Crystal  Symmetry  Method  Remark  K/μ  Speed of sound (longitudinal) [km/s]  Shear wave velocity [km/s]  Average sound velocity [km/s]  Debye temperature (Θ_D) [K]  Minimum lattice contribution to the thermal conductivity [W m⁻¹ K⁻¹]
K3BaCu7S6  C2/m  r2SCAN  -  1.85  4.14  2.32  2.58  277  0.63
In2Pt9Fe  P4/mmm  r2SCAN  metallic, and in good metals electrons carry most of the heat  3.10  4.25  2.02  2.27  270  0.74
BaZnBi2  I4/mmm  r2SCAN+rVV10  metallic, and in good metals electrons carry most of the heat  1.65  2.93  1.70  1.88  177  0.35
Ag2Co3P4O14  P-1  r2SCAN+U  -  2.81  5.73  2.81  3.16  417  1.2
Co2Zr2Si  Cmmm  r2SCAN  metallic, and in good metals electrons carry most of the heat  2.17  5.38  2.87  3.21  379  0.97
Mo2V3Nb  P4/mmm  r2SCAN  metallic, and in good metals electrons carry most of the heat  6.24  5.59  2.03  2.31  280  0.89
Zn2Pt2MgSr  P-3m1  r2SCAN  metallic, and in good metals electrons carry most of the heat  2.69  3.65  1.82  2.04  225  0.55
Al6AuCuLa2  P4mm  r2SCAN  metallic, and in good metals electrons carry most of the heat  1.58  5.33  3.12  3.46  378  0.87
Ag3BaAs2  C2/m  r2SCAN  metallic, and in good metals electrons carry most of the heat  2.54  3.59  1.82  2.04  215  0.50
Sr4AgAuN2  Amm2  r2SCAN  metallic, and in good metals electrons carry most of the heat  1.89  3.70  2.06  2.30  238  0.53
Ta3SiN  Cmcm  r2SCAN  metallic, and in good metals electrons carry most of the heat  2.01  5.61  3.07  3.42  424  1.1
Bi5Sr8As  I-4  r2SCAN+rVV10  metallic, and in good metals electrons carry most of the heat  2.12  3.01  1.62  1.81  164  0.32
Ba2In3Ge  Cm  r2SCAN  metallic, and in good metals electrons carry most of the heat  1.74  3.17  1.81  2.01  189  0.38
BiSc2As  P63/mmc  r2SCAN  metallic, and in good metals electrons carry most of the heat  1.66  4.60  2.66  2.95  305  0.67
Th2CoB10  Pbam  r2SCAN  metallic, and in good metals electrons carry most of the heat  1.25  7.52  4.68  5.15  710  2.0
Sn5GaMg6  P2/m  r2SCAN  metallic, and in good metals electrons carry most of the heat  4.66  3.66  1.49  1.69  178  0.46
ordered Nb3In0.5Al0.5  Pm-3  r2SCAN  metallic, and in good metals electrons carry most of the heat  4.36  5.15  2.16  2.44  277  0.77
Pt3FeSc2Si4  P-4m2  r2SCAN  metallic, and in good metals electrons carry most of the heat  3.42  4.93  2.26  2.55  303  0.84
TiCu3Te4  P-43m  r2SCAN+rVV10  metallic, and in good metals electrons carry most of the heat  2.31  2.99  1.56  1.75  178  0.40
Pt2Y6C  P21/c  r2SCAN  metallic, and in good metals electrons carry most of the heat  2.73  3.76  1.86  2.09  214  0.49
Rh2Ni2Zr3As4  Pm  r2SCAN  metallic, and in good metals electrons carry most of the heat  2.65  5.32  2.67  2.99  347  0.90
Nb2WMo8  C2/m  r2SCAN  metallic, and in good metals electrons carry most of the heat  2.21  6.21  3.30  3.69  435  1.1
ZnY8Te4S3  R-3m  r2SCAN+rVV10  metallic, and in good metals electrons carry most of the heat  1.81  4.76  2.69  2.99  303  0.65
ZnAuPdLa  R3m  r2SCAN  metallic, and in good metals electrons carry most of the heat  2.95  3.60  1.74  1.96  210  0.51